Calculated properties

hexagonal TiPtGa (space group P63/mmc) by DFT-r2SCAN → mean spins with what they induce (Ti) 0.54 μB
monoclinic manganese metastannate (space group C2/c) by r²SCAN+U → formation energy -1.91 eV per atom
ZrNiRhZn (space group F-43m) by DFT-r2SCAN → volume 14.7 Å³ per atom
orthorhombic MnAu4 (space group Immm) by DFT-r2SCAN → absorption of a small sphere in water (400 to 700 nm) 20 μm²/μm³, absorption of a small sphere in water (700 to 1350 nm) 5.4 μm²/μm³